DFT results

Ca6Sb3P (P21/c), (10-1) surface, ending in Ca over Ca and Ca, from the bulk band edges | DFT-HSE06 | electron affinity 2.25 eV
B-tantalum pentoxide, interstitial Ti | r²SCAN with HSE06 band edges | transition level above valence band (+1/0) 4.19 eV | transition level below conduction band (+1/0) 0.50 eV
trigonal Ge2Sb2S5 (P-3m1), (11-21) surface plane, top layer S, then Ge | r²SCAN+rVV10 | outer atoms move out from slab middle (S) -0.31 Å
monoclinic Sr8PtSi2O14 (C2), Sr-on-Pt antisite defect | DFT-HSE06 (remark: further charges may be stable) | transition level above valence band (0/-1) 0.85 eV | transition level below conduction band (0/-1) 3.18 eV | transition level above valence band (-1/-2) 1.25 eV | transition level below conduction band (-1/-2) 2.78 eV
K3AuSn4 (Pmmn), (010) surface, ending in K over Sn, from the bulk band edges | DFT-HSE06 (remark: The ionisation energy lies outside the usual range, so it may be wrong) | ionization energy 1.87 eV
trigonal InSiSe3 (P-31m), P incorporated on the Se sublattice | DFT-HSE06 | transition level above valence band (+1/0) 0.33 eV | transition level below conduction band (+1/0) 1.30 eV | transition level above valence band (0/-1) 0.59 eV | transition level below conduction band (0/-1) 1.04 eV
cubic Ca3Ni4Ga4 (I-43m), (100) surface plane, top layer 2 Ni, then 2 Ga | DFT-r2SCAN | work function 4.35 eV
Sr2P6O17 (P21) | DFT-r2SCAN | nearest neighbours (P–O) 1.46 Å | nearest neighbours (Sr–O) 2.47 Å
MoMn2P12 (C2/c), (20-1) surface, ending in P over P, P and P, from the bulk band edges | DFT-HSE06 | electron affinity 5.06 eV
hexagonal La3CuSnSe7 (P6_3), Sb incorporated on the Sn sublattice, in the growth that favours it most | r²SCAN+rVV10 with HSE06 band edges | formation energy with Fermi level at valence band top (charge +1) -0.50 eV | formation energy with Fermi level at valence band top (charge 0) 0.56 eV | formation energy with Fermi level at valence band top (charge -1) 1.82 eV
tetragonal Au2InAlTe4 (I-4), (102) surface plane, top layer Au2InAlTe3, then Te, from the bulk band edges | r²SCAN+rVV10 | ionization energy 5.01 eV
bixbyite indium oxide (Ia-3), In monovacancy | PBE0 (remark: the host may rearrange around v_In(+1)) | transition level above valence band (+1/0) 1.21 eV
monoclinic zinc azide (Zn(N3)2) (P2_1/c), P incorporated on the N sublattice, site 4e at 0.41 0.57 0.82 | DFT-HSE06 | transition level above valence band (+1/0) 0.86 eV | transition level below conduction band (+1/0) 4.04 eV | transition level above valence band (0/-1) 2.79 eV | transition level below conduction band (0/-1) 2.12 eV | transition level above valence band (-1/-2) 3.69 eV | transition level below conduction band (-1/-2) 1.21 eV
trigonal Ba2Bi2Se5 (P-3m1) | r²SCAN+rVV10 | exfoliation energy 18.6 meV/Å² | exfoliation energy 34 meV/atom | layer ionisation energy 6.61 eV
hexagonal Ta4GaC3 (P6_3/mmc), (10-10) surface plane, top layer Ga (out of Ta2GaC2), then 2 Ta (out of Ta4C2), 2 C (out of Ta2GaC2), Ta2Ga (out of Ta2GaC2), Ta2C2 (out of Ta4C2), Ta2C2 (out of Ta2GaC2) and Ta2GaC2 | DFT-r2SCAN | outer atoms move out from slab middle (Ga) -0.16 Å
orthorhombic Cu2CdSiTe2Se2 (Fmm2), (113) surface plane, top layer Cu, then Se, from the bulk band edges | DFT-HSE06 | electron affinity 4.29 eV
cubic LaCu7O12 (Im-3), (100) surface plane, top layer 2 O, then 2 O and 4 Cu, from the bulk band edges | DFT-r2SCAN | electron affinity 6.45 eV
La4As2O3S6 (Iba2), (100) surface, ending in AsS over S, S and La, from the bulk band edges | DFT-HSE06 | ionization energy 6.99 eV
TbTaO4 (C2/c), F on O's site, site 8f at 0.16 0.29 0.66 | r²SCAN with HSE06 band edges (remark: 4f levels left out) | transition level above valence band (+1/0) 4.38 eV | transition level below conduction band (+1/0) 1.32 eV
tetragonal BaCaTe4 (P4/nbm), Ca monovacancy, in the growth that favours it most | r²SCAN+rVV10 with HSE06 band edges (remark: further charges may be stable) | formation energy with Fermi level in mid gap -0.03 eV
cubic boron arsenide, Si–Be complex (Si_As–Be_B) | DFT-HSE06 | net spin moment (charge 0) 0 μB | net spin moment (charge -1) 1 μB | net spin moment (charge -2) 0 μB
tetragonal NiCu2Zn5 (I4/mmm), (114) surface plane, top layer NiCu2Zn5, then NiCu2Zn5 | DFT-r2SCAN | work function 4.78 eV
orthorhombic Li2(OH)I (Pnma) | r²SCAN with HSE06 band edges (remark: only lower bounds) | p type limit above valence band 0.67 eV | n type limit below conduction band 1.69 eV
CaIrSi3 (I4mm), (100) surface, ending in CaIrSi3 over CaIrSi3 | DFT-r2SCAN | tensile surface stress averaged over directions 1.5 N/m